Computed values

[LAK on r²SCAN geometries] GaP (F-43m) with Sc on 3.12% of the Ga sites (7.7×10²⁰ cm⁻³), periodic array of neutral dopants, at the undoped r2SCAN lattice, no spin-orbit coupling (remark: not checked against measurements): mean E − E_VBM of the Sc d level in the CB = 2.58 eV, offset from the valence band maximum to the low-energy edge of the scandium d resonance in the conduction band = 2.16 eV, upper edge of the Sc d level in the conduction band relative to the VBM = 3.57 eV, fractional occupation of the Sc d level in the conduction band = 0.0 %, Sc character of the Sc d level in the conduction band = 49 %